Simulation summary

With HSE06, we obtain for monoclinic (P21/c) HfO2 with Cr on 6.25% of the cation sites and compensating vacancies on 1.56% of the O sites (stress-free, one quasi-random Hf30Cr2O63 cell) a mean static dielectric constant at fixed strain of 16.8, a minimum principal value of the static relative permittivity tensor at fixed strain of 14.3, an intermediate principal value of the clamped static dielectric tensor of 17.2 and a greatest principal value of the static relative permittivity tensor at zero strain change of 18.8.

With scalar-relativistic MP2, we obtain for the isolated neutral Sn–Ir diatomic system (lowest electronic state found, relative to the separate atoms) (remark: not checked against measurements) an interaction energy at a separation of 0.9 Å of 480.7 eV and an interaction energy at a separation of 1 Å of 304.2 eV.

Calculations on Ta5N6 (P63/mcm) (r2SCAN structure) with HSE06 yield a vF (Fermi-surface average) of 3.98 ×10⁵ m/s.

Calculations on the gas-phase dissociation InMe2(OAc)⁺ → InMe(OAc) + CH3⁺ with ωB97M-V//ωB97X-D3(BJ) (remark: not checked against measurements) yield a 0 K dissociation energy of 3.91 eV.

With r2SCAN, we obtain for an Al atom inserted into amorphous In2O3 (charge +3, mean over cells) (remark: a learned potential made the glass) a Bader charge of Al at the transition state of migration of 2.54 e, a total magnetic moment at the transition state of migration of 0 μB, a distance from Al to its nearest atom at the transition state of migration of 1.73 Å and a network deformation energy of the glass in the activated state of the diffusion hop of 6.21 eV.

With ωB97X-D3(BJ), we obtain for gaseous MnOBr⁺ (sextet, rearranged, cation of: bromooxomanganese) a net Hirshfeld charge on the Mn atom of 0.98 e, a net Hirshfeld charge on the O atom of -0.25 e, a net Hirshfeld charge on the Br atom of 0.27 e, a Hirshfeld spin on Mn of 4.67, a Hirshfeld spin on O of 0.18 and a Hirshfeld spin on Br of 0.14.

Calculations on C incorporated on the N sublattice in β-Si3N4 (2c (on the threefold axis) N site, charge -1, no free-carrier scattering, 1e20 defects/cm³, averaged over directions) with PBEsol (partly with r2SCAN force constants) + T-matrix and Boltzmann transport (remark: the same calculation in r2SCAN missed its lab check on dopants that give free carriers; the defect's scattering is probably a little low; the change in the bonds probably reaches beyond the atoms calculated; this method makes the pure crystal's conductivity far too high) yield a lattice thermal conductivity (LTC) at T = 200 K of 238 W/mK, a lattice thermal conductivity (LTC) at T = 400 K of 99.3 W/mK and a lattice thermal conductivity (LTC) at T = 600 K of 61.4 W/mK.

With transition-state theory on rev-vdW-DF2//r2SCAN+rVV10, we obtain for the reaction Mo(CO)6 → Mo(CO)5* + CO on AlN(0001) slab in which three of every four top aluminum atoms carry NH2 and the fourth carries NH3 (1.00 nm² cell, gas at 10 Pa) (remark: this method missed its lab check on sticking probabilities; the polar slab has an unscreened field) a log10 of the net rate per site in s⁻¹ at 150 °C, ignoring competing reactions of -13.3, a log10 of the net rate per site in s⁻¹ at 250 °C, ignoring competing reactions of -10.7, a log10 of the net rate per site in s⁻¹ at 350 °C, ignoring competing reactions of -8.9 and a log10 of the net rate per site in s⁻¹ at 450 °C, ignoring competing reactions of -7.6.

Calculations on the gas-phase dissociative ionization e⁻ + dmbd → CH3C(CH2)C(CH)CH3 + H⁺ + 2 e⁻ (parent molecule: 2,3-dimethyl-1,3-butadiene) with PBE0-D3(BJ)//ωB97X-D3(BJ) yield an Eth (thermochemical, 0 K) of 18.24 eV.

With transition-state theory on ωB97M-V//r2SCAN+rVV10, we obtain for the reaction CF3COOH → O2CCF3* + H* (opening one of the surface's Si-O bonds) on methylated amorphous SiO2 (a model of SiOCH), with 2.8 Si-CH3 and 1.4 OH per nm² (1.45 nm² cell, gas at 10 Pa) (remark: r2SCAN+rVV10 missed its lab check on sticking probabilities; one patch of a glass that a learned potential made; the product can fall back, so it assumes a further step that takes 1 s; the slab may have a lower form; with estimated vibrations) a log10 of the net rate per site in s⁻¹ at 150 °C, ignoring competing reactions of -16.4, a log10 of the net rate per site in s⁻¹ at 250 °C, ignoring competing reactions of -16.0, a log10 of the net rate per site in s⁻¹ at 350 °C, ignoring competing reactions of -15.7 and a log10 of the net rate per site in s⁻¹ at 450 °C, ignoring competing reactions of -15.5.

Calculations on an In atom (bonded to 5 O; to 6 O without the defect; 2.18 Å from the defect) at an O vacancy (charge 0; the missing O was bonded to 3 In and 1 Zn; nearest metals Zn at 1.9 Å, In at 2.1 Å, In at 2.2 Å, In at 2.7 Å and Zn at 3.3 Å) in indium zinc oxide (amorphous, 1 In per 1 Zn) with r2SCAN (remark: such values missed their lab check, which had only other elements; a learned potential made the glass; the structure isn't a minimum in HSE06; it may ionize in a larger cell) yield a ¹¹⁵In quadrupolar coupling constant C_Q of -189 MHz and a η (EFG) of 0.16.

With rev-vdW-DF2, we obtain for cyclo[C(C)CHCHCHCH](ads) → CHCHCHCHCC(ads) on Mo(110) a stretched C–C distance of the dissociating bond in the transition state of 2.00 Å, an imaginary frequency of the transition state (magnitude, rigid slab) of 353 cm^-1, a net atomic Bader charges summed over the adsorbate in the transition state of -1.86 e and a ZPE(TS) − ZPE(reactant state) of -0.05 eV.